DFT results

Sr-Mg-Zn compound SrMg8Zn4 in I4/mmm by vdW-DF2 => density of electronic states g(E) within roughly 0.4 eV on either side of the Fermi level 0.409 states/eV per atom
Sc-Rh-Zn compound Sc2RhZn in Fm-3m by DFT-r2SCAN => density of electronic states g(E) within roughly 0.4 eV on either side of the Fermi level 0.576 states/eV per atom
Ca-Pt-Ag compound Ca6Pt5Ag in Cmmm by HISS => density of electronic states g(E) within roughly 0.4 eV on either side of the Fermi level 0.191 states/eV per atom
Zr-Zn-Ga compound ZrZnGa2 in P4/mmm by DFT-PBEsol => density of electronic states g(E) within roughly 0.4 eV on either side of the Fermi level 0.254 states/eV per atom, Hill-averaged shear modulus GH 76.41 GPa, Young's modulus E in the Hill approximation 187.9 GPa, stiffness matrix element C11 212.5 GPa, stiffness matrix element C12 64.06 GPa, stiffness matrix element C13 65.64 GPa
Nb-Ir compound NbIr in P4/mmm, lutetium substitutional on niobium, 25% Lu substitution by BLYP => density of electronic states g(E) within roughly 0.4 eV on either side of the Fermi level 0.980 states/eV per atom
Sc-Zr-Ru-Ir compound ScZrRuIr in F-43m by r2SCAN+SOC => density of electronic states g(E) within roughly 0.4 eV on either side of the Fermi level 0.299 states/eV per atom
famatinite-type Cu3SbSe4, ruthenium substitutional on antimony, 1 in every 4 substituted by r2SCAN+SOC => density of electronic states g(E) within roughly 0.4 eV on either side of the Fermi level 0.373 states/eV per atom
hafnium zirconium aluminum carbide (Hf2Zr2Al2C5) in Cm by HSE03 => density of electronic states g(E) within roughly 0.4 eV on either side of the Fermi level 0.279 states/eV per atom